Au<sub>3</sub>SrBa (Cmcm, No. 63) by the bands' velocities (r2SCAN, with PBEsol's spin-orbit correction) → ω<sub>p</sub> (r2SCAN + SOC correction, if any) 3.38 eV
Tc<sub>2</sub>Re<sub>3</sub>Mo<sub>3</sub>Zr<sub>4</sub> (P4/mmm, No. 123) by the bands' velocities (r2SCAN, with PBEsol's spin-orbit correction) → ω<sub>p</sub> (r2SCAN + SOC correction, if any) 4.69 eV
In<sub>2</sub>KSb<sub>2</sub> (R-3m, No. 166), spin-orbit: if heavy by the bands' velocities (r2SCAN, with PBEsol's spin-orbit correction) → ω<sub>p</sub> (r2SCAN + SOC correction, if any) 1.95 eV
Al<sub>3</sub>AuSr (I4mm, No. 107), spin-orbit: if heavy by the bands' velocities (r2SCAN, with PBEsol's spin-orbit correction) → ω<sub>p</sub> (r2SCAN + SOC correction, if any) 5.30 eV
Os2O3Br4 (Pmmm), spin-orbit: if heavy by the bands' velocities (r2SCAN, with PBEsol's spin-orbit correction) → ω<sub>p</sub> (r2SCAN + SOC correction, if any) 3.65 eV
Al<sub>3</sub>ZrHf<sub>4</sub>C<sub>7</sub> (P3m1, No. 156) by the bands' velocities (r2SCAN, with PBEsol's spin-orbit correction) → ω<sub>p</sub> (r2SCAN + SOC correction, if any) 2.87 eV
ZrHf<sub>2</sub>ScN<sub>4</sub> (P4/mmm, No. 123), spin-orbit: if heavy by the bands' velocities (r2SCAN, with PBEsol's spin-orbit correction) → ω<sub>p</sub> (r2SCAN + SOC correction, if any) 7.36 eV
Bi<sub>4</sub>In<sub>2</sub>YLa (Pm, No. 6), spin-orbit: if heavy by the bands' velocities (r2SCAN, with PBEsol's spin-orbit correction) → ω<sub>p</sub> (r2SCAN + SOC correction, if any) 3.28 eV